CaFeNiSi$_2$ [I-4m2] by PET-OMat-S (machine-learned potential) => lowest zone-center optical phonon frequency (negative if imaginary) 204.9 1/cm
InAl5 [P4/mmm] by GAM => lowest zone-center optical phonon frequency (negative if imaginary) 86.78 1/cm
La$_2$NiCuGe$_2$ [P-6m2] by DFT (PBEsol) => lowest zone-center optical phonon frequency (negative if imaginary) 78.48 1/cm
TaW$_5$Mo$_4$ [P4/mmm] by PET-OMAD-S (machine-learned potential) => lowest zone-center optical phonon frequency (negative if imaginary) 52.04 1/cm
Ta$_6$Co$_7$ mu phase by DFT (PBEsol) => lowest zone-center optical phonon frequency (negative if imaginary) 53.74 1/cm
TiPd$_7$ [I4/mmm] by DFT (PBEsol) => lowest zone-center optical phonon frequency (negative if imaginary) 109.7 1/cm
Cr$_2$SbTe$_6$ [P-31m] by MACE-MPA-0 (machine-learned potential) (remark: not the ground state) => lowest zone-center optical phonon frequency (negative if imaginary) 41.24 1/cm
K$_2$BaCd$_2$Te$_4$ [C2/m] by DFT (PBEsol) => lowest zone-center optical phonon frequency (negative if imaginary) 28.57 1/cm
Mg$_2$Rh$_2$Zn [P4/mbm] by PET-OMat-S (machine-learned potential) => lowest zone-center optical phonon frequency (negative if imaginary) 80.89 1/cm
Ga$_4$BNP$_4$ [Cm] by MACE-MPA-0 (machine-learned potential) => lowest zone-center optical phonon frequency (negative if imaginary) 85.06 1/cm
V$_3$Ru$_3$Ga$_2$ [R3m] by DFT (PBEsol) => lowest zone-center optical phonon frequency (negative if imaginary) 122.0 1/cm
ordered MgBr$_{0.5}$I$_{1.5}$ [Pm] by PET-MAD-S 1.6+D3(BJ) (machine-learned potential) => lowest zone-center optical phonon frequency (negative if imaginary) 67.12 1/cm